Computed values

When Fe (γ (fcc), Fm-3m) is measured, the ordered moment is 0.7 μB (for Fe, approximate, metastable γ-Fe at low temperature). We ran LDA on Fe (space group Fm-3m) (remark: doubtful) and found that its largest local spin magnetic moment μ_spin is 0.000 Bohr magnetons.